First-principles data

crystal & space group & case & functional & remark & result \\
\hline
Au (gold) & Fm-3m & Sb diffusion by exchange with a vacancy, substitutional on the Au site, paired with V_Au & RPBE on r2SCAN geometries & not checked against measurements & migration barrier in all three dimensions 0.50 eV; energy of the highest solute–vacancy exchange transition state above the lowest-energy solute–vacancy pair 0.44 eV; E_b(solute–vacancy), with E_b > 0 for attraction 0.15 eV \\
diffusion of the interstitial H along the coincidence interface of NiAl(110) with N-terminated wurtzite AlN(000-1) & - & matched at 8:11 surface cells, rotated by 12.4°, AlN strained by 3.7% and -2.7% & PBEsol & the same calculation in r2SCAN missed its lab check; an idealized interface & barrier height for diffusive migration along [001] 0.94 eV; barrier height for diffusive migration along [1-10] 0.74 eV; minimum migration barrier over directions, relative to the bulk value 0.18 eV; migration barrier in the easiest direction minus the bulk's, plus the segregation energy -0.63 eV \\
ZrN (zirconium(III) nitride) & Fm-3m & migration of the Cd interstitial & RPBE on r2SCAN geometries & not checked against measurements & migration barrier in all three dimensions 2.06 eV; transition-state solution energy of Cd, highest saddle, vs. elemental bulk Cd 13.29 eV; energy of the true interstitial relative to the lowest-energy configuration, in which it occupies a host site 1.34 eV; direct interstitial hopping barrier (no intermediate substitutional configuration) 0.72 eV \\
TaN (tantalum(III) nitride) & P-62m & vanadium diffusion by exchange with a vacancy, substitutional on the Ta site, paired with V_Ta & optB86b-vdW on r2SCAN geometries & not checked against measurements; activation energies built on it missed their lab check & migration energy in the (001) plane 3.88 eV; upper limit on the migration energy for diffusion in all three dimensions 4.58 eV; energy of the highest solute–vacancy exchange transition state above the lowest-energy solute–vacancy pair 2.79 eV \\
VN & P-6m2 & Cr migration by the vacancy mechanism, on V's site, paired with a vacancy of V & RPBE on r2SCAN geometries & not checked against measurements; activation energies built on it missed their lab check & migration energy in the (001) plane 2.60 eV; upper limit on the migration energy for diffusion in all three dimensions 2.66 eV; energy of the highest solute–vacancy exchange transition state above the lowest-energy solute–vacancy pair 2.66 eV \\
MoSi2 (moly disilicide) & I4/mmm & Ir diffusion by exchange with a vacancy, from substitutional Ir on the Si sublattice plus an Si vacancy, the most stable pair having Ir on an Mo site & RPBE on r2SCAN geometries & not checked against measurements; an upper bound; activation energies built on it missed their lab check & migration energy in the (001) plane 1.18 eV; upper limit on the migration energy for diffusion in all three dimensions 3.33 eV \\
diffusion of the interstitial C along the coincidence interface of RuAl(110) with Ti-terminated TiN(111) & - & lattices matched 13:21 by surface cells, in-plane rotation 11.3°, TiN lattice strained to fit by 1.7% and -1.2% & RPBE & the same calculation in r2SCAN missed its lab check; an idealized interface & barrier height for diffusive migration along [001] 2.24 eV; barrier height for diffusive migration along [1-10] 2.24 eV; minimum migration barrier over directions, relative to the bulk value 0.69 eV; migration barrier in the easiest direction minus the bulk's, plus the segregation energy -0.95 eV \\
TiB2 (titanium diboride) & P6/mmm & Y diffusion by exchange with a vacancy, substitutional on the Ti site, paired with V_Ti & RPBE on r2SCAN geometries & not checked against measurements; activation energies built on it missed their lab check & migration energy in the (001) plane 5.57 eV; upper limit on the migration energy for diffusion in all three dimensions 10.34 eV; energy of the highest solute–vacancy exchange transition state above the lowest-energy solute–vacancy pair 4.44 eV \\
diffusion of the Ni self-interstitial along the coincidence interface of Pnma NiSi(010) with Ta-terminated WC-type TaN(0001) & - & lattices matched 5:19 by surface cells, in-plane rotation 7.4°, TaN lattice strained to fit by 3.5% and -3% & PBEsol & the same calculation in r2SCAN missed its lab check; an idealized interface; the defect's lowest form includes an antisite, and might come apart; a path might leave an antisite behind & barrier height for diffusive migration along [100] 1.78 eV; barrier height for diffusive migration along [00-1] 1.78 eV; minimum migration barrier over directions, relative to the bulk value -0.24 eV; migration barrier in the easiest direction minus the bulk's, plus the segregation energy -1.40 eV \\
diffusion of the pair of substitutional Si and a vacancy on Hf sites along the (100) twin boundary in monoclinic HfO2 & - & charge state -4 & PBEsol & the same calculation in r2SCAN missed its lab check; no finite-size charge correction & barrier height for diffusive migration along [010] 3.94 eV; barrier height for diffusive migration along [001] 3.75 eV; minimum migration barrier over directions, relative to the bulk value -0.21 eV \\
diffusion of the pair of substitutional Mo and a vacancy on Si sites in bulk fluorite NiSi2 & - & - & r2SCAN & not checked against measurements; not relaxed in its magnetic state & energy barrier for migration 2.43 eV \\
diffusion of the interstitial H along the (101)[010] symmetric tilt grain boundary in θ-CuAl2 & - & - & r2SCAN & not checked against measurements; a lower structure of the clean boundary exists & barrier height for diffusive migration along [010] 0.71 eV; barrier height for diffusive migration along [-101] 0.71 eV; minimum migration barrier over directions, relative to the bulk value 0.62 eV; migration barrier in the easiest direction minus the bulk's, plus the segregation energy 0.48 eV \\